r2SCAN with half a core hole predicts that an O atom (of a hydroxyl; neighbours Zn at 2.01 Å (which has 4 O), In at 2.10 Å (5 O), In at 2.54 Å (6 O); H at 0.997 Å; 1.0 Å from the defect) at interstitial H (charge +1; as a hydroxyl; nearest metals Zn at 2.3 Å, Zn at 2.5 Å, In at 2.8 Å, In at 2.8 Å and In at 3.0 Å) in amorphous InZnO_x (In/Zn = 1/3) (1 eV broadening, energy scale calibrated to ZnO's measured peak) (remark: such values missed their lab check; a learned potential made the glass; includes a lasting rearrangement of the glass) has an O K-edge absorption threshold (taken at a cross-section of 0.25 Mb) of 533.01 eV, an absorption-weighted mean photon energy ⟨E⟩ at the O K edge from 528 to 548 eV of 540.03 eV, an O K-edge XANES peak energy (peak 1 of 4) of 534.8 eV, an energy position of oxygen K-edge XANES peak 2 of 4 of 537.7 eV, a position of the 3rd of 4 oxygen K-edge X-ray absorption peaks of 539.5 eV and a X-ray absorption peak energy Ep (O K edge, 4th of 4 peaks) of 541.9 eV.
r2SCAN+rVV10 on rev-vdW-DF2 geometries gives an ordered monolayer of C6H6O (R-OH → RO* + ½ H2, R = phenyl) on unfunctionalized RuAl(110) (remark: this kind of calculation missed its lab check; r2SCAN+rVV10's magnetism here may be an artefact; at one density or more, a ring has leant over, and binds through its carbons) a coverage Γ with the lowest energy per adsorbed molecule (3.19 or 3.99) of 3.19 molecules/nm².